Q: What does TASK give for a-HfO<sub>2</sub>/a-InGa<sub>3</sub>Zn<sub>2</sub>O<sub>8</sub> interface with a nearby oxygen vacancy (z = 4.0 Å into a-InGa<sub>3</sub>Zn<sub>2</sub>O<sub>8</sub> (z = 0 at interface 2), bonding neighbors: 1 Ga, 3 In) (remark: one site in one model; a metastable level in HSE06; the glass itself may hold the carrier; the defect moves or rebonds away from this site; includes a wider rearrangement of the stack; not converged with the cell's size; a lower structure may be missing; the same calculation in HSE06 missed its lab check)?
A: The defect level (+2/+1) above E<sub>V</sub> of a-InGa<sub>3</sub>Zn<sub>2</sub>O<sub>8</sub> is 2.10 eV.